DFT results

AuSr$_2$LiO$_4$ (space group P4/mmm); SG4; elastic stiffness constant C$_{13}$ 31.51 GPa; elastic stiffness constant C$_{33}$ 161.2 GPa; elastic stiffness constant C$_{44}$ 38.00 GPa; ν (Hill average) 0.276; longitudinal sound velocity v$_l$ (polycrystalline) 4.911 km s⁻¹; aggregate shear-wave velocity V$_S$ 2.730 km s⁻¹
Al$_2$CO (space group P$\bar{4}$m2); DFT-PBEsol; elastic stiffness constant C$_{13}$ 123.2 GPa; elastic stiffness constant C$_{33}$ 159.1 GPa; elastic stiffness constant C$_{44}$ 133.9 GPa; ν (Hill average) 0.252; longitudinal sound velocity v$_l$ (polycrystalline) 9.529 km s⁻¹; aggregate shear-wave velocity V$_S$ 5.487 km s⁻¹